According to r2SCAN+rVV10, the reaction Ru(EtCp)2 → C14H17Ru* + H* (dissociative adsorption) on Ru(0001) with an ordered (2×2) adlayer of hcp-site O at θ = 1/4 (lateral cell area of 1.01 nm²) (remark: not checked against measurements) has a reactant adsorption energy (negative if bound) of -1.56 eV, a product energy referenced to the separated reactants of -0.79 eV and a product energy referenced to the separated reactants, at the energetically preferred site found of -0.96 eV.